DFT results

## AgPdBr5 (space group P-1)
r²SCAN+rVV10 results
total magnetic moment per atom: 0.00 μB per atom

## BaP2N4 (space group P6322)
r2SCAN results
theoretical density: 4.59 g cm⁻³
ΔE vs. competing phases: 63 meV/atom
cohesion energy: 4.98 eV/atom